Computed values

- monoclinic ZrO2 [P21/c], Nb on Zr's site next to a vacancy of O: DFT-HSE06 E(0/-) - E_VBM 4.53 eV, E_CBM - E(0/-) 0.68 eV, E(-/2-) - E_VBM 5.14 eV, E_CBM - E(-/2-) 0.07 eV, E(2-/3-) - E_VBM 5.19 eV, E_CBM - E(2-/3-) 0.01 eV
- MgSiAsP [Cc, #9], P-site O (O_P): DFT-HSE06 E(+/0) - E_VBM 1.10 eV, E_CBM - E(+/0) 0.77 eV, E(0/-) - E_VBM 1.35 eV, E_CBM - E(0/-) 0.51 eV
- CaMg2Bi2 [P-3m1, #164], Mg vacancy (V_Mg): DFT-HSE06 E(0/-) - E_VBM 0.01 eV, E_CBM - E(0/-) 1.10 eV, E(-/2-) - E_VBM 0.06 eV, E_CBM - E(-/2-) 1.06 eV
- BaCu2Se2 [Pnma], interstitial Cu: DD-RSH-CAM E(+/0) - E_VBM 1.97 eV, E_CBM - E(+/0) 0.13 eV, E(0/-) - E_VBM 2.09 eV, E_CBM - E(0/-) 0.01 eV
- Ag2W2O7 [P-1], Cl on O's site, site 2i at 0.17 0.51 0.7: r2SCAN with HSE06 band edges E(+/0) - E_VBM 2.12 eV, E_CBM - E(+/0) 0.74 eV
- Ca5Si2N6 [C2/m], interstitial Si: r2SCAN with HSE06 band edges E(+/0) - E_VBM 2.05 eV, E_CBM - E(+/0) 1.68 eV, E(0/-) - E_VBM 2.35 eV, E_CBM - E(0/-) 1.38 eV, E(-/2-) - E_VBM 3.04 eV, E_CBM - E(-/2-) 0.68 eV
- K2NiF4-type strontium orthotitanate, Ti-site Al (Al_Ti): r2SCAN with HSE06 band edges (remark: further charges may be stable) E(0/-) - E_VBM 0.86 eV, E_CBM - E(0/-) 2.66 eV
- Ta3N5 [Cmcm], O on N's site, site 8f at 0 0.05 0.12: DFT-HSE06 E(+/0) - E_VBM 2.24 eV, E_CBM - E(+/0) 0.00 eV